First-principles data

## Er2Cu2O5 (Pna21)
r²SCAN and HSE06 results
remark: signs depend on the cell's orientation
piezoelectric charge constant (d$_{15}$): 0.0 pC/N
piezoelectric charge constant (d$_{24}$): -0.1 pC/N
piezoelectric charge constant (d$_{31}$): 0.7 pC/N
piezoelectric charge constant (d$_{32}$): 0.1 pC/N
piezoelectric charge constant (d$_{33}$): 0.0 pC/N

## In$_{3}$MoO$_{7}$ (P2$_{1}$)
r²SCAN+U and HSE06 results
remark: signs depend on the cell's orientation
piezoelectric charge constant (d$_{14}$): -0.5 pC/N
piezoelectric charge constant (d$_{16}$): 8.1 pC/N
piezoelectric charge constant (d$_{21}$): -11.4 pC/N
piezoelectric charge constant (d$_{22}$): 13.0 pC/N
piezoelectric charge constant (d$_{23}$): 9.6 pC/N
piezoelectric charge constant (d$_{25}$): -3.7 pC/N

## BiWSbO$_{6}$ (C2)
DFT-r2SCAN results
remark: signs depend on the cell's orientation
piezoelectric charge constant (d$_{34}$): -126 pC/N
piezoelectric charge constant (d$_{36}$): -10.9 pC/N

## Na$_{6}$MnS$_{4}$ (P6$_{3}$mc)
r²SCAN and HSE06 results
remark: signs depend on the cell's orientation
piezoelectric charge constant (d$_{15}$): 9.3 pC/N
piezoelectric charge constant (d$_{31}$): 4.0 pC/N
piezoelectric charge constant (d$_{33}$): -9.7 pC/N

## Cd$_{2}$OS (Cmc2$_{1}$)
DFT-r2SCAN results
remark: signs depend on the cell's orientation
piezoelectric charge constant (d$_{15}$): 18.1 pC/N
piezoelectric charge constant (d$_{24}$): 19.9 pC/N
piezoelectric charge constant (d$_{31}$): 13.3 pC/N
piezoelectric charge constant (d$_{32}$): 23.2 pC/N
piezoelectric charge constant (d$_{33}$): -47.5 pC/N

## YBiTe$_{3}$ (R3m)
r²SCAN+rVV10 and r²SCAN results
remark: signs depend on the cell's orientation
piezoelectric charge constant (d$_{15}$): 12.5 pC/N
piezoelectric charge constant (d$_{22}$): 8.7 pC/N
piezoelectric charge constant (d$_{31}$): 1.9 pC/N
piezoelectric charge constant (d$_{33}$): 19.6 pC/N

## MnAl$_{2}$SeS$_{3}$ (P1)
r²SCAN and HSE06 results
remark: signs depend on the cell's orientation
piezoelectric charge constant (d$_{21}$): -0.1 pC/N
piezoelectric charge constant (d$_{22}$): 0.0 pC/N
piezoelectric charge constant (d$_{23}$): 0.0 pC/N
piezoelectric charge constant (d$_{24}$): 0.6 pC/N
piezoelectric charge constant (d$_{25}$): 3.6 pC/N
piezoelectric charge constant (d$_{26}$): -0.3 pC/N

## SeS (C2)
r²SCAN+rVV10 and r²SCAN results
remark: signs depend on the cell's orientation
piezoelectric charge constant (d$_{14}$): -12.9 pC/N
piezoelectric charge constant (d$_{16}$): -2.9 pC/N
piezoelectric charge constant (d$_{21}$): 1.1 pC/N
piezoelectric charge constant (d$_{22}$): -1.6 pC/N
piezoelectric charge constant (d$_{23}$): -3.6 pC/N
piezoelectric charge constant (d$_{25}$): -32.4 pC/N

## SrGaAsO (P6$_{3}$mc)
DFT-r2SCAN results
remark: signs depend on the cell's orientation
piezoelectric charge constant (d$_{15}$): 12.7 pC/N
piezoelectric charge constant (d$_{31}$): 1.9 pC/N
piezoelectric charge constant (d$_{33}$): -0.8 pC/N

## Cu$_{2}$TeS$_{3}$ (Cc)
DFT-r2SCAN results
remark: signs depend on the cell's orientation
piezoelectric charge constant (d$_{11}$): -1.0 pC/N
piezoelectric charge constant (d$_{12}$): 1.3 pC/N
piezoelectric charge constant (d$_{13}$): -0.8 pC/N
piezoelectric charge constant (d$_{15}$): 13.5 pC/N
piezoelectric charge constant (d$_{24}$): 6.0 pC/N
piezoelectric charge constant (d$_{26}$): 2.6 pC/N

## BaAg$_{2}$TiSe$_{3}$S (P1)
r²SCAN+rVV10 and r²SCAN results
remark: signs depend on the cell's orientation
piezoelectric charge constant (d$_{21}$): 3.0 pC/N
piezoelectric charge constant (d$_{22}$): 2.5 pC/N
piezoelectric charge constant (d$_{23}$): -5.1 pC/N
piezoelectric charge constant (d$_{24}$): -5.2 pC/N
piezoelectric charge constant (d$_{25}$): 0.5 pC/N
piezoelectric charge constant (d$_{26}$): 19.3 pC/N

## Al4SiC4 (P63mc)
DFT-r2SCAN results
remark: signs depend on the cell's orientation
piezoelectric charge constant (d$_{15}$): 0.2 pC/N
piezoelectric charge constant (d$_{31}$): 0.0 pC/N
piezoelectric charge constant (d$_{33}$): -0.8 pC/N